Computed values

2L WSSe (SeWS–SWSe, AbA BcB stacking), 2 GPa out-of-plane compression, bottom-to-top site notation, anions capitalized by rev-vdW-DF2 (remark: not checked against measurements) => E_VBM − E_vac (top side) -4.638 eV, conduction band minimum relative to the top vacuum level -3.702 eV
an NbOI2-type monolayer of NbOCl2, at -1% biaxial strain, relaxed from a polar start by r2SCAN (remark: not checked against measurements) => E_VBM − E_vac (top side) -6.313 eV, conduction band minimum relative to the top vacuum level -5.241 eV